DFT results

Task: estimate the PBEsol+DMFT result for a (10-10)-oriented surface of hexagonal Rh3La2Ge in P63/mmc (d_slab = 4.9 Å).
Answer: theoretical band gap 0.0 eV

Task: estimate the DFT (LDA) result for CdSn5Te2S4 in C2/m (remark: doubtful: it includes the strain energy of another functional's geometry).
Answer: formation energy -0.4 eV atom⁻¹

Task: estimate the hybrid DFT (HSE06) result for α-Fe2O3.
Answer: largest local spin magnetic moment μ_spin 4.179 μB
Measurements on it find an ordered moment of 5 μB (α, corundum, for Fe).

Q: What does TPSSh give for cubic TiAu3NaTe4 in P-43m?
A: The theoretical widest band gap in the vicinity of the Fermi level is 1.256 eV and the theoretical highest occupied to lowest unoccupied eigenvalue gap is 1.256 eV.

Task: estimate the hybrid DFT (HSE06) result for vanadium substituting for Ti in L12 Al3Ti (1-in-8 replacement).
Answer: density of states within about 0.4 eV of the Fermi energy 0.447 states/eV per atom

Q: What does hybrid DFT (HSE06) give for the (100) surface of LaPd7As2 in I4/mmm (4.1 Å film) (remark: doubtful)?
A: The density of states within about 0.2 eV of the Fermi energy is 0.448 states/eV per atom.

Q: What does DFT (r2SCAN) give for tetragonal NbTaC2 in P4/nmm?
A: The volume is 11 Å^3/atom.

Task: estimate the r²SCAN+rVV10 result for In substituting for V in A15 V3Pd in Pm-3n (1 in 24).
Answer: density of states within about 0.4 eV of the Fermi energy 1.138 states/eV per atom

Task: estimate the vdW-DF-C09 result for a (001)-oriented surface of orthorhombic Ga4Sc2La in Immm (d_slab = 8.8 Å) (remark: doubtful: it includes the strain energy of another functional's geometry).
Answer: surface energy σ 1.2 J/m²

Q: What does HSEsol give for orthorhombic NiCu3Co2W2 in Fmmm (remark: doubtful: it relaxed to a cell whose proportions differ from the given one's by over 8%)?
A: The density of states within about 0.4 eV of the Fermi energy is 0.591 states/eV per atom.

Q: What does DFT (PBEsol) give for monoclinic Ag3PtMg2 in P2/m?
A: The density of states within about 0.4 eV of the Fermi energy is 0.296 states/eV per atom.

Q: What does DFT (PBEsol) give for orthorhombic Co3FeGe in Cmcm?
A: The wavenumber of the lowest-lying optical phonon at the Brillouin zone centre (negative if imaginary) is 100.2 cm-1.